Calculated properties

1. Zr2TiN (C2221): r2SCAN net spin moment 0.0 μ_B/atom
2. Bi₂SrK (P4/mmm): r2SCAN net spin moment 0.0 μ_B/atom
3. NaBiTi2O6 (R3): r2SCAN net spin moment 0.0 μ_B/atom
4. Ga₁₆Co₇Hf₆ (Fm3̄m): r2SCAN net spin moment 0.1 μ_B/atom
5. PrAg2In (Fm-3m): r2SCAN (remark: 4f moments left out) net spin moment 0.0 μ_B/atom
6. CrSr₂O₄ (I4/mmm): r2SCAN+U net spin moment 0.0 μ_B/atom
7. Mg2Ni3O8 (C2/m): r2SCAN+U net spin moment 0.0 μ_B/atom
8. 2-manganese tetraphosphide (P1̄): r2SCAN+rVV10 net spin moment 0.0 μ_B/atom
9. trizinc diantimonide (Zn₃Sb₂) (P4₂/nmc): r2SCAN+rVV10 net spin moment 0.0 μ_B/atom
10. FeCrSb₄ (P2/m): r2SCAN net spin moment 0.0 μ_B/atom
11. V₃La₅O₇S₆ (Pmmn): r2SCAN (remark: the magnetic order is undecided) net spin moment 0.2 μ_B/atom
12. Ag₄Mg₂La (I4/mmm): r2SCAN net spin moment 0.0 μ_B/atom
13. NaBaNb2O6 (P4/mmm): r2SCAN net spin moment 0.0 μ_B/atom
14. SnHgCuAgTe₄ (I4̄): HSE06+D3 net spin moment 0.0 μ_B/atom
15. NbTa₂Se₂S₄ (Cmcm): vdW-DF3-opt2 net spin moment 0.0 μ_B/atom
16. ZrIn3 (I4/mmm): r2SCAN net spin moment 0.0 μ_B/atom
17. delafossite AgScO2 (R-3m): r2SCAN net spin moment 0.0 μ_B/atom
18. vacancy-ordered double perovskite cesium hexachlorotitanate: r2SCAN+rVV10 net spin moment 0.0 μ_B/atom
19. GaLaSe₂ (Pm): r2SCAN+rVV10 net spin moment 0.0 μ_B/atom
20. HgSb₂ (I4₁22): r2SCAN net spin moment 0.0 μ_B/atom
21. Al₄ZnNi₂Zr (I4/mmm): r2SCAN net spin moment 0.0 μ_B/atom
22. enargite-type Cu₃SbS₄: HSE06+D3 net spin moment 0.0 μ_B/atom
23. MoNdBO₆ (P2₁/c): r2SCAN (remark: 4f moments left out) net spin moment 0.0 μ_B/atom
24. half-Heusler BiNiY: r2SCAN+rVV10 net spin moment 0.0 μ_B/atom